Computed values

Formula; Case; Theory; Remark; Minimum bond length from adsorbed-species hydrogen to surface silicon [Å]; Minimum bond length from adsorbed-species hydrogen to surface nickel [Å]
adsorbed H atom on the Si-terminated NiSi2(111) surface precovered with 8.7 Cl atoms/nm²; slab area 1.15 × 10⁻¹⁴ cm² per cell; rev-vdW-DF2; the surface itself rearranges; 1.62; 1.66